| Compound | Space group | Case | Method | Remark | Mean electron effective mass [electron masses] | experimental value |
|---|---|---|---|---|---|---|
| ScInBN3 | P3m1 | - | DFT (PBE) | - | 0.39 | - |
| trigonal GeSSe | #156 | - | r2SCAN+rVV10 | - | 0.35 | - |
| GaSe | - | nanosheet | revTPSS | - | 0.16 | - |
| anatase TiO2 | I41/amd | -1.5% biaxial strain in the (100) plane | GFN1-xTB (tight binding) | doubtful | 1.05 | unstrained TiO2 (anatase, I41/amd): electron mass 1 m_e (smallest effective mass, slightly oxygen-deficient) |
| monoclinic Cd4HgZnS6 | #8 | external pressure of 1 GPa | DFT-LDA | - | 0.08 | - |
| t-Se | - | - | PBEsol+D3 | doubtful: the gap is so narrow that the bands may be inverted | 0.05 | - |
| cubic CSiO4 | #216 | - | PBE+rVV10L | - | 0.64 | - |
| B1 NaI | - | (111)-plane biaxial strain: +1% | TPSS | - | 0.28 | - |